DFT results

compound  case  method  remark  result
gas-phase oxidative addition MoCp2 + CH4 → MoH(CH3)Cp2  -  transition-state theory with Eckart tunneling on ωB97M-V//ωB97X-D3(BJ)  this method missed its lab check on rates; needs a change of spin, so may be far slower; may be far slower at low pressure  high-pressure-limit log₁₀(reaction efficiency per collision) on the singlet PES at 100 °C -14.6; high-pressure-limit log₁₀(reaction efficiency per collision) on the singlet PES at 200 °C -12.6; high-pressure-limit log₁₀(reaction efficiency per collision) on the singlet PES at 300 °C -11.2; high-pressure-limit log₁₀(reaction efficiency per collision) on the singlet PES at 400 °C -10.2
beta-silicon nitride  C_{Si}, minimum-energy configuration at every charge state  HSE06  not checked against measurements  defect relaxation volume in charge state +1 at E_F = E_VBM -4.8 Å³; relaxation volume in charge state +1 with the Fermi level at the conduction band minimum -2.6 Å³